First-principles data

P on Si's site next to vanadium (V, which isn't a vacancy) on Si's site in 4H-SiC (space group P63mc) (in its lowest form at each charge) was studied in DD-r²SCAN (remark: not checked against measurements), where its E(+/0) - E_VBM equals 1.60 eV, its pressure coefficient of the (+1/0) charge transition level with respect to the valence band edge equals 14 meV/GPa and its pressure coefficient of the depth of the (+1/0) charge transition level below the conduction band edge equals -11 meV/GPa.
The Ru_Al defect in ordered In0.5Al0.5P (space group P-4m2, tetragonal) was studied in r²SCAN with HSE06 band edges (remark: less sure for a partly filled d or f shell), where its E(+/0) - E_VBM equals 0.89 eV, its E_CBM - E(+/0) equals 1.38 eV, its E(0/-) - E_VBM equals 1.45 eV and its E_CBM - E(0/-) equals 0.81 eV.
Within HSE06, the Zn_C defect in silicon carbodiimide nitride (space group Aea2, orthorhombic) (remark: the carriers may be the host's own; a charge may not be stable; the host's gap may be too narrow) is found to have an E(2+/+) - E_VBM of 0.46 eV and an E_CBM - E(2+/+) of 5.33 eV.
Within HISS, the Ti_Hf–F_O pair in monoclinic hafnium dioxide (O site, CN = 3 (Hf), d_avg = 2.08 Å, M = 1 μB (q = 0), 2 μB (q = -1)) (remark: this method missed its lab check) is found to have an E(0/-) - E_VBM of 5.46 eV and an E_CBM - E(0/-) of 1.12 eV.
The V_O–F_O pair in alpha-quartz silicon dioxide (space group P3221, trigonal) (overall spin moment 1 μB when the defect charge is 0, 0 μB when it is -1, metastable arrangement when it is 0) was studied in DD-r²SCAN (remark: it has rearranged away from the named sites), where its E(0/-) - E_VBM equals 6.27 eV and its E_CBM - E(0/-) equals 4.31 eV.
Interstitial Cl in MgZnSe2 (space group P-4m2) (an ordered alloy) was studied in r²SCAN+rVV10 with HSE06 band edges + a polaron self-interaction correction (remark: a lower state may be missing; a charge may not be stable; the host's gap may be too narrow; the guest may have taken a host atom's site), where its E(+/0) - E_VBM equals 1.49 eV and its E_CBM - E(+/0) equals 1.45 eV.
Within DD-r²SCAN, the V_Al–Zn_Al pair in wurtzite aluminium nitride (lowest-energy configuration for each charge state) (remark: the spin is unsure; the pair may not be bound; its two charges lie on unlike sites or axes; not checked against measurements) is found to have an E(-/2-) - E_VBM of 2.85 eV, a pressure coefficient of the (-1/-2) charge transition level with respect to the valence band edge of 3 meV/GPa and a pressure coefficient of the depth of the (-1/-2) charge transition level below the conduction band edge of 41 meV/GPa.
Li on Ge's site in zinc-blende GeSi (space group F-43m) was studied in HSE06 (remark: not converged with the cell's size; may be too deep; a charge may not be stable), where its E(0/-) - E_VBM equals 0.49 eV and its E_CBM - E(0/-) equals 0.61 eV.
Within r²SCAN with HSE06 band edges, Re on Y's site in rhombohedral YOF (space group R-3m) (remark: spin-orbit coupling matters here, and is left out; less sure for a partly filled d or f shell; the host's gap may be too narrow) is found to have an E(3+/2+) - E_VBM of 1.76 eV, an E_CBM - E(3+/2+) of 4.88 eV, an E(2+/+) - E_VBM of 3.67 eV, an E_CBM - E(2+/+) of 2.97 eV, an E(+/-) - E_VBM of 4.01 eV and an E_CBM - E(+/-) of 2.63 eV.
Within DD-RSH-CAM, the Bi_Hf defect in 1T-hafnium disulphide (remark: spin-orbit coupling matters here, and is left out; may be too shallow; a less sure level; this method missed its lab check) is found to have an E(0/-) - E_VBM of 0.47 eV and an E_CBM - E(0/-) of 1.59 eV.
Within r²SCAN, the Pt_Si–Bi_Si pair in diamond cubic elemental silicon (overall spin moment 1 μB when the defect charge is 0, 0 μB when it is -1, metastable arrangement when it is -1) (remark: the spin is unsure; this method missed its lab check) is found to have an E(0/-) - E_VBM of 0.67 eV and an E_CBM - E(0/-) of 0.10 eV.
Within HSE06, Mo on Ga's site in Ga3AlP4 (space group P-43m) (an ordered alloy) (remark: less sure for a partly filled d or f shell) is found to have an E(+/0) - E_VBM of 1.03 eV, an E_CBM - E(+/0) of 1.26 eV, an E(0/-) - E_VBM of 1.72 eV and an E_CBM - E(0/-) of 0.57 eV.